DFT results

| crystal | symmetry | case | theory | remark | result |
|---|---|---|---|---|---|
| wurtzite GaN | P63mc | F on N's site, charge +2, no free-carrier scattering, 1e20 defects/cm³, averaged over directions | r2SCAN + T-matrix and Boltzmann transport | this method missed its lab check on dopants that give free carriers; the defect's scattering is probably a little low | lattice thermal conductivity κ$_{L}$ at room temperature including only the force-constant perturbation of the defect 119 W/(m·K) |
| 4H-silicon carbide | - | platinum replacing silicon, 4H phase, 1×10²⁰ cm⁻³ defects on Si h sites, charge state +2, without free-carrier scattering, orientationally averaged | HSE06 (partly with r2SCAN force constants) + T-matrix and Boltzmann transport | the same calculation in r2SCAN missed its lab check on dopants that give free carriers; the defect's scattering is probably a little low; from a small supercell, whose images affect the defect strongly | k$_{L}$ (T = 300 K, boundary scattering length 20 nm) 25.8 W/(m·K); k$_{L}$ (T = 300 K, boundary scattering length 100 nm) 55.4 W/(m·K); k$_{L}$ (T = 300 K, boundary scattering length 1000 nm) 86.3 W/(m·K) |
| α-Al2O3 | R-3c | C on Al's site, charge +1, C relaxed off the site, no free-carrier scattering, 1e20 defects/cm³, averaged over directions | r2SCAN + T-matrix and Boltzmann transport | this method missed its lab check on dopants that give free carriers; the defect's scattering is probably a little low | lattice thermal conductivity κ$_{L}$ at room temperature including only the force-constant perturbation of the defect 29.6 W/(m·K) |
| zincblende gallium(III) arsenide | No. 216 | vanadium replacing gallium, 1×10^20 uncharged defects per cm³, each with 2 unpaired electrons | PBEsol (partly with r2SCAN force constants) + T-matrix and Boltzmann transport | the same calculation in r2SCAN missed its lab check; leaves out scattering by the defect's spin or reorientation; from a small supercell, whose images affect the defect strongly | phonon thermal conductivity at room temperature with the defect's mass mismatch but unchanged force constants 35.0 W/(m·K); lattice thermal conductivity κ$_{L}$ at room temperature including only the force-constant perturbation of the defect 27.6 W/(m·K) |
| cubic diamond (carbon) | - | chlorine on a lattice site, q = -1, 2 unpaired spins, without phonon-carrier scattering | r2SCAN + T-matrix and Boltzmann transport | this method missed its lab check on dopants that give free carriers; leaves out scattering by the defect's spin or reorientation; rough, as it's largely extrapolated to long waves | 300 K lattice thermal conductivity at a defect density of 1E21 cm-3 206 W/(m·K) |
| zincblende indium(III) phosphide | No. 216 | arsenic replacing indium, 1E20 defects/cc, defect charge +2, free-carrier scattering off | PBEsol (partly with r2SCAN force constants) + T-matrix and Boltzmann transport | the same calculation in r2SCAN missed its lab check on dopants that give free carriers; the defect's scattering is probably a little low | lattice thermal conductivity κ$_{L}$ at room temperature including only the force-constant perturbation of the defect 29.5 W/(m·K) |
| diamond cubic silicon | No. 227 | arsenic on a lattice site, 1E20 defects/cc, defect charge +1, free-carrier scattering off | PBEsol (partly with r2SCAN force constants) + T-matrix and Boltzmann transport | the same calculation in r2SCAN missed its lab check on dopants that give free carriers | phonon thermal conductivity at room temperature with the defect's mass mismatch but unchanged force constants 85.7 W/(m·K); lattice thermal conductivity κ$_{L}$ at room temperature including only the force-constant perturbation of the defect 126 W/(m·K) |
| argutite (germanium oxide) | - | indium replacing germanium, charge state -1, free-carrier scattering neglected, defect concentration 1 × 10²⁰ cm⁻³, directionally averaged | PBEsol (partly with r2SCAN force constants) + T-matrix and Boltzmann transport | the same calculation in r2SCAN missed its lab check on dopants that give free carriers; the defect's scattering is probably a little low | k$_{L}$ (T = 300 K, boundary scattering length 20 nm) 12.0 W/(m·K); k$_{L}$ (T = 300 K, boundary scattering length 100 nm) 19.9 W/(m·K); k$_{L}$ (T = 300 K, boundary scattering length 1000 nm) 29.0 W/(m·K) |
| indium gallium zinc oxide | No. 160 | aluminum replacing gallium, 1 × 10²⁰ neutral defects per cm³, ordered configuration, averaged over crystal directions | PBEsol (partly with r2SCAN force constants) + T-matrix and Boltzmann transport | the same calculation in r2SCAN missed its lab check; the real, disordered material conducts heat much less well | k$_{L}$ (T = 300 K, boundary scattering length 20 nm) 5.24 W/(m·K); k$_{L}$ (T = 300 K, boundary scattering length 100 nm) 9.42 W/(m·K); k$_{L}$ (T = 300 K, boundary scattering length 1000 nm) 16.1 W/(m·K) |
| rocksalt magnesia | - | interstitial iron atom, q = +1, 3 unpaired spins, without phonon-carrier scattering | HSE06 (partly with r2SCAN force constants) + T-matrix and Boltzmann transport | the same calculation in r2SCAN missed its lab check on dopants that give free carriers; the defect's scattering is probably a little low; leaves out scattering by the defect's spin or reorientation; rough, as an atom is too loosely held to be harmonic | 300 K lattice thermal conductivity at a defect density of 1E17 cm-3 54.8 W/(m·K); κ$_{L}$ at room temperature with 1 × 10¹⁸ defects/cm³ 54.4 W/(m·K); k$_{L}$ (300 K, defect conc. 1e19 cm⁻³) 50.4 W/(m·K); lattice contribution to the thermal conductivity at room temperature with 1 × 10²⁰ defects per cm³ 31.7 W/(m·K); 300 K lattice thermal conductivity at a defect density of 1E21 cm-3 9.80 W/(m·K) |
| zincblende aluminum arsenide | No. 216 | copper replacing aluminum, 1E20 defects/cc, defect charge -2, free-carrier scattering off | PBEsol (partly with r2SCAN force constants) + T-matrix and Boltzmann transport | the same calculation in r2SCAN missed its lab check on dopants that give free carriers | phonon thermal conductivity at room temperature with the defect's mass mismatch but unchanged force constants 54.6 W/(m·K) |
| AlSb | F-43m | H on Sb's site, charge -2, H relaxed off the site, like an interstitial beside a vacancy, no free-carrier scattering | HSE06 (partly with r2SCAN force constants) + T-matrix and Boltzmann transport | the same calculation in r2SCAN missed its lab check on dopants that give free carriers; the defect's scattering is probably a little low; from a small supercell, whose images affect the defect strongly; rough, as an atom is too loosely held to be harmonic | 300 K lattice thermal conductivity at a defect density of 1E17 cm-3 66.7 W/(m·K); κ$_{L}$ at room temperature with 1 × 10¹⁸ defects/cm³ 56.8 W/(m·K); k$_{L}$ (300 K, defect conc. 1e19 cm⁻³) 30.0 W/(m·K); lattice contribution to the thermal conductivity at room temperature with 1 × 10²⁰ defects per cm³ 7.70 W/(m·K) |
| zincblende gallium(III) phosphide | - | nitrogen replacing phosphorus, electrically neutral, 1x10^20 defects/cc | HSE06 (partly with r2SCAN force constants) + T-matrix and Boltzmann transport | the same calculation in r2SCAN missed its lab check | phonon thermal conductivity at room temperature with the defect's mass mismatch but unchanged force constants 108 W/(m·K); lattice thermal conductivity κ$_{L}$ at room temperature including only the force-constant perturbation of the defect 85.5 W/(m·K) |
| wurtzite aluminum nitride | No. 186 | lithium replacing aluminum, neutral defect with 2 unpaired electrons, directionally averaged | PBEsol (partly with r2SCAN force constants) + T-matrix and Boltzmann transport | the same calculation in r2SCAN missed its lab check; leaves out scattering by the defect's spin or reorientation; the change in the bonds probably reaches beyond the atoms calculated; rough, as its electronic state depends on the k-points; sensitive to a small gap between the defect's levels | 300 K lattice thermal conductivity at a defect density of 1E17 cm-3 312 W/(m·K); κ$_{L}$ at room temperature with 1 × 10¹⁸ defects/cm³ 305 W/(m·K); k$_{L}$ (300 K, defect conc. 1e19 cm⁻³) 258 W/(m·K); lattice contribution to the thermal conductivity at room temperature with 1 × 10²⁰ defects per cm³ 129 W/(m·K); 300 K lattice thermal conductivity at a defect density of 1E21 cm-3 38.9 W/(m·K) |
| zincblende indium(III) arsenide | No. 216 | hydrogen replacing arsenic, q = +2, H relaxed off-site to a vacancy–interstitial-like geometry, no electron–phonon scattering, defect density 1e20 cm⁻³ | r2SCAN + T-matrix and Boltzmann transport | this method missed its lab check on dopants that give free carriers; the host's gap nearly or wholly closes in this functional | phonon thermal conductivity at room temperature with the defect's mass mismatch but unchanged force constants 20.8 W/(m·K) |
| cubic boron nitride | - | titanium replacing boron, 1E20 defects/cc, defect charge +1, free-carrier scattering off | r2SCAN + T-matrix and Boltzmann transport | this method missed its lab check on dopants that give free carriers | phonon thermal conductivity at room temperature with the defect's mass mismatch but unchanged force constants 397 W/(m·K) |
| B4 zinc(II) oxide | - | interstitial fluorine atom, charge state -1, free-carrier scattering neglected, defect concentration 1 × 10²⁰ cm⁻³, directionally averaged | r2SCAN + T-matrix and Boltzmann transport | this method missed its lab check on dopants that give free carriers; the defect's scattering is probably a little low | κ$_{L}$ (300 K, massless defect, IFC perturbation only) 37.5 W/(m·K) |
| α-Ga2O3 | R-3c | Y on Ga's site, neutral, 1e20 defects/cm³ | r2SCAN + T-matrix and Boltzmann transport | this method missed its lab check | 300 K lattice thermal conductivity k$_{⊥c}$ 14.3 W/(m·K); κ$_{ph}$(300 K) along c 14.3 W/(m·K) |
| monoclinic hafnium dioxide | - | magnesium replacing hafnium, charge state -2, free-carrier scattering neglected, defect concentration 1 × 10²⁰ cm⁻³, directionally averaged | PBEsol (partly with r2SCAN force constants) + T-matrix and Boltzmann transport | the same calculation in r2SCAN missed its lab check on dopants that give free carriers; the defect's scattering is probably a little low; the host's anharmonic force constants fit less well than usual | lattice thermal conductivity κ$_{L}$ at room temperature including only the force-constant perturbation of the defect 10.1 W/(m·K) |
| cubic BAs | F-43m | interstitial Cu, charge +1, no free-carrier scattering, 1e20 defects/cm³ | r2SCAN + T-matrix and Boltzmann transport | this method missed its lab check on dopants that give free carriers | κ$_{L}$ (300 K, massless defect, IFC perturbation only) 205 W/(m·K) |
| zincblende aluminium phosphide | - | carbon replacing aluminum, 1E20 defects/cc, defect charge +1, free-carrier scattering off | r2SCAN + T-matrix and Boltzmann transport | this method missed its lab check on dopants that give free carriers | phonon thermal conductivity at room temperature with the defect's mass mismatch but unchanged force constants 92.2 W/(m·K) |
| monoclinic zirconium oxide | No. 14 | arsenic replacing zirconium, q = -1, without scattering by free carriers, defect density 1e20 cm^-3, a < b < c setting | r2SCAN + T-matrix and Boltzmann transport | this method missed its lab check on dopants that give free carriers; the defect's scattering is probably a little low; the host's anharmonic force constants fit less well than usual | lattice thermal conductivity along the a axis at room temperature 9.54 W/(m·K); lattice contribution to the thermal conductivity along [010] at room temperature 11.2 W/(m·K); lattice contribution to the thermal conductivity normal to both the a and b axes at room temperature 8.52 W/(m·K) |
| zincblende GeSi | - | hafnium replacing silicon, modeled as ordered, uncharged defects at 1E20/cm³ | r2SCAN + T-matrix and Boltzmann transport | this method missed its lab check; the real, disordered material conducts heat much less well | k$_{L}$ (T = 300 K, boundary scattering length 20 nm) 6.95 W/(m·K); k$_{L}$ (T = 300 K, boundary scattering length 100 nm) 12.5 W/(m·K); k$_{L}$ (T = 300 K, boundary scattering length 1000 nm) 18.4 W/(m·K) |
| bixbyite indium sesquioxide | No. 206 | niobium replacing indium, In(C2) site, q = +2, without phonon-carrier scattering, n$_{def}$ = 1e20 cm⁻³ | r2SCAN + T-matrix and Boltzmann transport | this method missed its lab check on dopants that give free carriers; the defect's scattering is probably a little low | k$_{L}$ (T = 300 K, boundary scattering length 20 nm) 3.51 W/(m·K); k$_{L}$ (T = 300 K, boundary scattering length 100 nm) 5.82 W/(m·K); k$_{L}$ (T = 300 K, boundary scattering length 1000 nm) 9.84 W/(m·K) |